Simulation summary

When BaSrAs4F16 (C2/m) is calculated with r2SCAN0, the computed band gap is 7.5 eV. When the (001) surface plane of In2Sn intermetallic (C2/m) (film 13.0 angstroms in thickness) is calculated with BEEF-vdW, the density of states N(E) averaged over approximately EF ± 0.2 eV is 0.419 states/eV per atom.